Calculated properties

Nb on Hf's site next to Y on Hf's site in monoclinic HfO2 [P21/c] (charge +1, spin 1/2, about C1 symmetry, nucleus: Y with 7 O at 2.16 to 2.37 Å, part of the defect, 2.37 Å from the atom with the most spin) was studied in DD-PBE0 on HSE06 geometries (remark: the isotropic part lacks core polarization), where its isotropic ⁸⁹Y hyperfine coupling a equals 2.77 MHz and its axial ⁸⁹Y hyperfine coupling b (A∥ = a + 2b) equals -0.16 MHz.
Within DD-PBE0 on HSE06 geometries, the (F_O + F_O) complex in bixbyite Y₂O₃ (charge -1, spin 1/2, about C1 symmetry, nucleus: Y with 6 O at 2.25 to 2.37 Å, 3.65 Å from the atom with the most spin) (remark: hardly checked against measurements for such a metal; the orbital term is left out, and may be large; the isotropic part lacks core polarization) is found to have an isotropic ⁸⁹Y hyperfine coupling a of -18.9 MHz and an axial ⁸⁹Y hyperfine coupling b (A∥ = a + 2b) of -3.09 MHz.
Within HSE06, the (La_Zr + Y_Zr) complex in ordered Hf₀.₅Zr₀.₅O₂ [Pc, #7] (polar orthorhombic phase, Hf and Zr in alternate (001) planes, charge -1, spin 1/2, about C1 symmetry, nucleus: Y with 8 O at 2.14 to 2.92 Å, part of the defect, 2.23 Å from the atom with the most spin) (remark: this charge is never the stable one; the isotropic part lacks core polarization) is found to have an isotropic ⁸⁹Y hyperfine coupling a of 8.08 MHz and an axial ⁸⁹Y hyperfine coupling b (A∥ = a + 2b) of -0.48 MHz.